Computed values

Q: What does r2SCAN + T-matrix and Boltzmann transport give for H on Se's site in zinc-blende ZnSe in F-43m (charge +1, H relaxed off the site, no free-carrier scattering, 1e20 defects/cm³) (remark: this method missed its lab check on dopants that give free carriers; the defect's scattering is probably a little low)?
A: The κph at 300 K for a 20 nm phonon-boundary scattering length is 3.03 W/m·K, the κph at 300 K for a 100 nm phonon-boundary scattering length is 4.95 W/m·K and the κph at 300 K for a 1000 nm phonon-boundary scattering length is 7.40 W/m·K.

Q: What does r2SCAN + T-matrix and Boltzmann transport give for Ir_In in ZnInGaO4 in R3m (ordered model, neutral, 1e20 defects/cm³, averaged over directions) (remark: this method missed its lab check; the real, disordered material conducts heat much less well)?
A: The κph at 300 K for a 20 nm phonon-boundary scattering length is 5.54 W/m·K, the κph at 300 K for a 100 nm phonon-boundary scattering length is 9.83 W/m·K and the κph at 300 K for a 1000 nm phonon-boundary scattering length is 16.3 W/m·K.

Task: estimate the PBEsol (partly with r2SCAN force constants) + T-matrix and Boltzmann transport result for Zr_Al in wurtzite AlN (charge -1, 2 unpaired electrons, no free-carrier scattering, 1e20 defects/cm³, averaged over directions) (remark: the same calculation in r2SCAN missed its lab check on dopants that give free carriers; leaves out scattering by the defect's spin or reorientation; from a small supercell, whose images affect the defect strongly).
Answer: LTC at 300 K with the defect modelled solely by its mass difference ΔM 148 W/m·K

Task: estimate the HSE06 (partly with r2SCAN force constants) + T-matrix and Boltzmann transport result for Al_i in beta-Ga2O3 in C2/m (charge +3, no free-carrier scattering, 1e20 defects/cm³, axes b < c < a) (remark: the same calculation in r2SCAN missed its lab check on dopants that give free carriers; the defect's scattering is probably a little low).
Answer: lattice thermal conductivity κ_lat in the [100] direction at 300 K 8.82 W/m·K, lattice thermal conductivity along the b axis at 300 K 12.7 W/m·K and lattice thermal conductivity perpendicular to the ab plane at 300 K 11.8 W/m·K

Q: What does HSE06 (partly with r2SCAN force constants) + T-matrix and Boltzmann transport give for Cr_Ga in wurtzite GaN in P63mc (neutral, 3 unpaired electrons, 1e20 defects/cm³, averaged over directions) (remark: the same calculation in r2SCAN missed its lab check; leaves out scattering by the defect's spin or reorientation; from a small supercell, whose images affect the defect strongly; the force constants are rough)?
A: The LTC at 300 K with the defect modelled solely by its mass difference ΔM is 214 W/m·K and the lattice thermal conductivity at 300 K with defect scattering from force-constant changes only is 133 W/m·K.

Q: What does PBEsol (partly with r2SCAN force constants) + T-matrix and Boltzmann transport give for Nb_Si in 4H-SiC in P63mc (4H polytype, quasi-cubic (k) Si site, charge -1, 2 unpaired electrons, no free-carrier scattering, 1e20 defects/cm³, averaged over directions) (remark: the same calculation in r2SCAN missed its lab check on dopants that give free carriers; the defect's scattering is probably a little low; leaves out scattering by the defect's spin or reorientation; rough, as its electronic state depends on the k-points; sensitive to a small gap between the defect's levels)?
A: The κph at 300 K for a 20 nm phonon-boundary scattering length is 23.9 W/m·K, the κph at 300 K for a 100 nm phonon-boundary scattering length is 48.2 W/m·K and the κph at 300 K for a 1000 nm phonon-boundary scattering length is 76.4 W/m·K.

Q: What does PBEsol (partly with r2SCAN force constants) + T-matrix and Boltzmann transport give for B on O's site in bixbyite In2O3 in Ia-3 (charge +5, B relaxed off the site, like an interstitial beside a vacancy, no free-carrier scattering) (remark: the same calculation in r2SCAN missed its lab check on dopants that give free carriers; the defect's scattering is probably a little low)?
A: The κ_lat(300 K) at a defect concentration of 1×10¹⁷ cm⁻³ is 12.8 W/m·K, the κL at 300 K with 1 × 10¹⁸ defects/cm³ is 12.7 W/m·K, the κ_lat(300 K) at a defect concentration of 1×10¹⁹ cm⁻³ is 11.8 W/m·K and the phonon thermal conductivity at 300 K and a defect density of 1 × 10²⁰ cm⁻³ is 8.11 W/m·K.

Q: What does r2SCAN + T-matrix and Boltzmann transport give for a vacancy on the O sublattice of monoclinic ZrO2 in P21/c (threefold O site, neutral, averaged over directions) (remark: this method missed its lab check; the change in the bonds probably reaches beyond the atoms calculated; the host's anharmonic force constants fit less well than usual; a lower structure may have been missed; this charge state may not be the stable one)?
A: The κ_lat(300 K) at a defect concentration of 1×10¹⁷ cm⁻³ is 10.8 W/m·K, the κL at 300 K with 1 × 10¹⁸ defects/cm³ is 10.8 W/m·K, the κ_lat(300 K) at a defect concentration of 1×10¹⁹ cm⁻³ is 10.6 W/m·K, the phonon thermal conductivity at 300 K and a defect density of 1 × 10²⁰ cm⁻³ is 9.63 W/m·K and the phonon heat conductivity for 1 × 10²¹ defects per cubic centimeter at 300 K is 6.34 W/m·K.